Calculated properties

HSE06 run on m-HfO2, pair made of a carbon-for-oxygen substitution and a carbon-for-oxygen substitution, charge +1, spin 1/2, on the O site with 3 Hf at a mean 2.08 Å and the O site with 3 Hf at a mean 2.08 Å, about C1 symmetry, nucleus: Hf with 6 O at 2.04 to 2.25 Å and 1 C at 2.33 Å, 3.25 Å from the atom with the most spin (remark: hardly checked against measurements for such a metal; the orbital term is left out, and may be large; the isotropic part lacks core polarization) finished: A_iso(¹⁷⁷Hf) = 57.2 MHz, ¹⁷⁷Hf anisotropic hyperfine parameter b (A∥ = a + 2b) = 4.57 MHz